Calculated properties

transition-state theory on rev-vdW-DF2//r2SCAN+rVV10 gives the reaction C8H11O3Si* + H2 → C8H12O3Si + H* at a full inhibitor layer of trimethoxy(phenyl)silane (bound by SiPh(OMe)3 + H* → SiC8H11O2* + CH4O; 1.8 per nm²) on amorphous Al2O3 with 7.2 OH/nm² (1.11 nm² cell, gas at 10 Pa) (remark: r2SCAN+rVV10 missed its lab check on layers' densities and losses; crowded by its periodic images; one patch of a glass that a learned potential made; the slab has a lower form; with estimated vibrations) a Arrhenius activation energy of the reaction from the adsorbed state (250 °C) of 1.76 eV, a log10 of the rate constant of the reaction from the adsorbed state in s⁻¹ (250 °C) of -6.4 and a log10 of the reaction probability per collision (250 °C) of -23.4.
transition-state theory on r2SCAN+rVV10 gives the reaction Ru(tmm)(CO)3 → Ru(tmm)(CO)2* + CO* (Ru(tmm)(CO)3 = tricarbonyl(trimethylenemethane)ruthenium) at a full inhibitor layer of 1-hexyne (bound by BuCCH → C6H9* + ½ H2; 6.1 per nm²) on bare copper(111) (1.48 nm² cell, gas at 10 Pa) (remark: not checked against measurements; a surface atom is drawn up, over an unknown barrier; from a constrained structure, not a true saddle; its electronic state is in doubt; the final products' energy is unknown; with estimated vibrations) a log10 of the net rate per site in s⁻¹, ignoring competing reactions (150 °C) of -40.2, a log10 of the net rate per site in s⁻¹, ignoring competing reactions (250 °C) of -32.7 and a log10 of the net rate per site in s⁻¹, ignoring competing reactions (350 °C) of -27.6.
r2SCAN+rVV10 gives the reaction Ru(dmbd)(CO)3 → Ru(dmbd)(CO)2* + CO (Ru(dmbd)(CO)3 = tricarbonyl(2,3-dimethylbutadiene)ruthenium) on TiN(111), with a full layer of F in the places of the next N (0.93 nm² cell) a lower bound on the transition state's imaginary frequency of 56 cm-1 and a zero-point correction to the transition-state energy (relative to the separated reactants) of -0.05 eV.
r2SCAN+rVV10 predicts that the reaction O-H* + Ru(EtCp)2 → O-Ru(EtCp)* + EtCpH (Ru(EtCp)2 = bis(ethylcyclopentadienyl)ruthenium) at a full inhibitor layer of 3-hexyne (bound by hexyne + H* → C6H11*; 2.7 per nm²), less one molecule per cell, on amorphous WO3 with 4.1 OH per nm² (a model of tungsten's native oxide) (1.46 nm² cell) (remark: not checked against measurements; from a constrained structure, not a true saddle; one patch of a glass that a learned potential made) has a transition-state energy (relative to the separated reactants) of 1.02 eV, an activation barrier (from the adsorbed state) of 1.96 eV and a shift of the transition-state energy by the inhibitor (inhibited less uninhibited surface, each at its best site) of 1.14 eV.
r2SCAN+rVV10 gives the reaction [C8H17O3P]H* + RuO4 → [C8H17O3P]ORuO2(OH)* at a full inhibitor layer of octylphosphonic acid (bound by OctPO3H2 → PC8H18O3* + ½ H2; 5.7 per nm²) on bare ruthenium(0001) (1.57 nm² cell) a Bader charge of the reacting C atom at the transition state of -0.06 e and a Bader charge of the reacting H atom at the transition state of 0.45 e.
r2SCAN+rVV10 gives the reaction MoO2Br2 → MoO2Br* + Br* on bare tungsten(110) (1.13 nm² cell) (remark: the saddle may be that of another motion) a Mo-Br distance at the transition state (a bond that the reaction breaks) of 4.13 Å, a lower bound on the transition state's imaginary frequency of 57 cm-1 and a zero-point correction to the transition-state energy (relative to the separated reactants) of 0.01 eV.
transition-state theory on r2SCAN+rVV10 predicts that Si3H8 adsorbed on amorphous HfO2 with 6.7 OH per nm² (1.19 nm² cell) (remark: not checked against measurements; one patch of a glass that a learned potential made) has a Arrhenius activation energy of molecular desorption (250 °C) of 0.66 eV, a log10 of the prefactor of molecular desorption in s⁻¹ (250 °C) of 17.0, a log10 of the rate constant of molecular desorption in s⁻¹ (150 °C) of 9.1, a log10 of the rate constant of molecular desorption in s⁻¹ (250 °C) of 10.7, a log10 of the rate constant of molecular desorption in s⁻¹ (350 °C) of 11.7 and a log10 of the rate constant of molecular desorption in s⁻¹ (450 °C) of 12.4.
transition-state theory on r2SCAN+rVV10 predicts that the reaction MoCl5 → MoCl3* + Cl* + Cl* (in which further bonds part too) on wurtzite-phase ZnO(0001) hydroxylated to a coverage of 5.6 bridge-bonded OH per nm² (1.08 nm² cell, gas at 10 Pa) (remark: this method missed its lab check on sticking probabilities; a lower path may exist; other bonds change too; the polar slab has an unscreened field) has a log10 of the reverse rate constant in s⁻¹ (250 °C) of -2.2 and a log10 of the reaction probability per collision (250 °C) of 0.0.
r2SCAN+rVV10 predicts that the reaction O-H* + AlH3(NMe3) → O-AlH2(NMe3)* + H2 (AlH3(NMe3) = trihydrido(trimethylamine)aluminium) on amorphous SiO2 with 4.1 OH per nm² (1.45 nm² cell) (remark: not checked against measurements; one patch of a glass that a learned potential made; the slab has a lower form) has a reaction energy (from the separated reactants to the adsorbed products) of -2.34 eV, a reaction energy (from the separated reactants to the separated products) of -2.27 eV and a desorption energy of the gaseous product of 0.07 eV.
rev-vdW-DF2//r2SCAN+rVV10 gives the reaction Cl* + PH2(tBu) → PH(tBu)* + HCl (PH2(tBu) = (tert-butyl)phosphine) on Si0.5Ge0.5(100)-(2×1), with one Cl on each dimer atom (1.22 nm² cell) (remark: r2SCAN+rVV10 missed its lab check on barriers; one random arrangement of the alloy) a transition-state energy (relative to the separated reactants) of 0.42 eV and a largest barrier from a minimum on the path itself of 0.79 eV.
r2SCAN+rVV10 gives H2 adsorbed on Cu2O(100) with 5.6 bridging OH per nm² (a model of copper's native oxide), carrying the product of Ru(cymene)(chd) → C16H21Ru* + H* (by C-H scission, and then H2O leaves to the gas, taking the surface's OH with it) (1.43 nm² cell) (remark: not checked against measurements; the precursor's own reaction is doubtful) a molecular adsorption energy (negative if bound) of -0.10 eV.
ωB97M-V//r2SCAN+rVV10 predicts that the reaction O-H* + Ru(EtCp)(dmpd) → O-Ru(EtCp)* + Hdmpd (Ru(EtCp)(dmpd) = (2,4-dimethylpentadienyl)(ethylcyclopentadienyl)ruthenium) on hydroxylated m-ZrO2(-111) with 4.5 bridging OH/nm² (1.33 nm² cell) (remark: not checked against measurements) has a reaction energy (from the separated reactants to the adsorbed products) of -0.30 eV, a reaction energy (from the separated reactants to the separated products) of 0.41 eV and a desorption energy of the gaseous product of 0.71 eV.
transition-state theory on optB88-vdW//r2SCAN+rVV10 predicts that the reaction Ru(PhEt)(Et-chd·H)* + H2 → Ru(Et-chd·H)(H2)* + PhEt (with further changes of bonds) on β-Si3N4(0001) with 6.0 OH and 6.0 NH per nm², carrying the product of O-H* + Ru(PhEt)(Et-chd) → O-Ru(PhEt)(Et-chd·H)* (1.50 nm² cell, gas at 10 Pa) (remark: not checked against measurements; a lower path may exist; from a constrained structure, not a true saddle; the ligand could probably leave far faster unaided; the slab has a lower form; with estimated vibrations) has a log10 of the rate constant of the reaction from the adsorbed state in s⁻¹ (250 °C) of 1.3.
optB88-vdW//r2SCAN+rVV10 gives bis(ethylbenzene)molybdenum adsorbed on bare cobalt(0001) (1.47 nm² cell) (remark: not checked against measurements; a structure isn't fully relaxed; the adsorbed molecule has a nearly broken bond) a molecular adsorption energy (negative if bound) of -1.77 eV.
optB88-vdW//r2SCAN+rVV10 predicts that the reaction Hf(NEtMe)4 → Hf(NEtMe)3* + NEtMe* (Hf(NEtMe)4 = tetrakis(ethylmethylamido)hafnium) on amorphous InGaZnO4 with 6.9 OH/nm² (2.33 nm² cell) (remark: not checked against measurements; one patch of a glass that a learned potential made; the slab has a lower form) has a reaction energy (from the separated reactants to the adsorbed products) of -1.77 eV.
rev-vdW-DF2//r2SCAN+rVV10 predicts that the reaction [C2H3O2]* + Hf(NMe2)4 → NMe2* + [C2H3O2]Hf(NMe2)3* (Hf(NMe2)4 = tetrakis(dimethylamido)hafnium) at a full inhibitor layer of acetic acid (bound by AcOH → C2H3O2* + H*; 3.2 per nm²) on bare C54 TiSi2(001) surface (1.57 nm² cell) (remark: not checked against measurements; the slab has a lower form) has a reaction energy (from the separated reactants to the adsorbed products) of -0.29 eV.